Simulation summary

| compound | space group | case | functional | remark | substitution energy [eV] |
|---|---|---|---|---|---|
| Si7C | P-43m | point defect As_C, 1 of 4 replaced | DFT-PBEsol | doubtful: it includes the strain energy of another functional's geometry | -1.5 |
| In2AsSb | P3m1 | point defect Te_Sb (site 1 of 3), 1 of 9 replaced | PET-OMat-S (machine-learned potential) | - | -0.5 |